Computed values

compound	system	theory	remark	most stable defect charge state with the Fermi energy at the amorphous Si3N4 valence-band edge [e]	stable charge q with the Fermi energy at the amorphous Si3N4 conduction-band edge [e]
N dangling bond (backed by two Si) with Se in place of the N near the interface of SiO2 on Si3N4	4.4 Å from interface 1 on the amorphous Si3N4 side	r2SCAN meta-GGA	one site in one model; shallow levels aren't counted	1	0.00